With PBEsol, we obtain for a (010)-oriented surface of orthorhombic ordered Si₀.₅Ge₀.₅ in Imm2, orthorhombic (19.4 Å film, hydrogen-capped) an ionization potential of 4.26 eV.
With HSE06, we obtain for a (112̄0)-oriented surface of trigonal ordered InAs₀.₅Sb₀.₅ in P3m1, trigonal (4.4 Å film) an ionization potential of 5.55 eV.